* ZrPt<sub>3</sub>Se<sub>5</sub>Te<sub>3</sub> (space group P3m1), sulfur incorporated on the selenium sublattice (site 5 of 5), 1 of 15 replaced: r²SCAN+rVV10 ΔE<sub>sub</sub> -0.40 eV
* Hf<sub>4</sub>In<sub>2</sub>BN (space group P-3m1), lead incorporated on the indium sublattice, 1 of 8 replaced: SCAN+rVV10 (remark: doubtful: it includes the strain energy of another functional's geometry) ΔE<sub>sub</sub> 0.09 eV
* La<sub>2</sub>O<sub>3</sub> (space group R-3), yttrium incorporated on the lanthanum sublattice (site 2 of 3), 1 of 12 replaced: LDA (remark: doubtful: it includes the strain energy of another functional's geometry) ΔE<sub>sub</sub> -0.50 eV
* TiSi2-type RuAl<sub>2</sub>, silver incorporated on the ruthenium sublattice, 1 of 8 replaced: HSE (remark: doubtful: it includes the strain energy of another functional's geometry) ΔE<sub>sub</sub> 4.11 eV
* Be<sub>2</sub>PN<sub>3</sub> (space group Cmc2<sub>1</sub>), selenium incorporated on the nitrogen sublattice (next to 3 Be and 1 P), 1 of 18 replaced: PET-OMat-S (machine-learned potential) ΔE<sub>sub</sub> 5.19 eV
* rhombohedral Bi2Se3 (space group R-3m), Sc substituting for Bi, 1 in 14: r²SCAN+rVV10 ΔE<sub>sub</sub> -3.66 eV
* Nb<sub>4</sub>VRu (space group P4/mmm), platinum incorporated on the ruthenium sublattice, 1 of 4 replaced: r²SCAN ΔE<sub>sub</sub> -0.12 eV
* L12 TiPt<sub>3</sub>, tantalum incorporated on the titanium sublattice, 1 of 8 replaced: MS-B86bl (remark: doubtful: it includes the strain energy of another functional's geometry) ΔE<sub>sub</sub> 1.16 eV
* Ba<sub>2</sub>MgO<sub>3</sub> (space group C2/c), sulfur incorporated on the oxygen sublattice (site 1 of 4), 1 of 12 replaced: HSE ΔE<sub>sub</sub> 2.08 eV
* Mg<sub>4</sub>Au<sub>5</sub>Cu (space group P4/mmm), cadmium incorporated on the magnesium sublattice (8-fold site), 1 of 16 replaced: GGA-PBEsol ΔE<sub>sub</sub> 0.75 eV
* VMnAl<sub>2</sub> (space group P4/mmm), rhenium incorporated on the manganese sublattice, 1 of 8 replaced: GGA-PBEsol ΔE<sub>sub</sub> 0.56 eV
* MgZn3S4 (space group I-42m), Se substituting for S, 1 in 16: r²SCAN (remark: doubtful) ΔE<sub>sub</sub> 0.36 eV
* Heusler TiCu<sub>2</sub>Al, tungsten incorporated on the copper sublattice, 1 of 16 replaced: LDA (remark: doubtful: it includes the strain energy of another functional's geometry) ΔE<sub>sub</sub> 1.22 eV
* Ga<sub>3</sub>Al<sub>2</sub>As<sub>3</sub>Sb<sub>2</sub> (space group Cm), selenium incorporated on the arsenic sublattice (next to 1 Al and 3 Ga), 1 of 9 replaced: GGA-PBEsol (remark: doubtful) ΔE<sub>sub</sub> 0.31 eV
* Ru<sub>5</sub>Rh<sub>2</sub>Al<sub>7</sub> (space group P2/m), zinc incorporated on the aluminum sublattice (site 3 of 4), 1 of 14 replaced: r²SCAN+rVV10 ΔE<sub>sub</sub> 1.72 eV
* Y<sub>4</sub>HfN<sub>5</sub> (space group I4/m), phosphorus incorporated on the nitrogen sublattice (next to 2 Hf and 4 Y), 1 of 15 replaced: r²SCAN ΔE<sub>sub</sub> 2.27 eV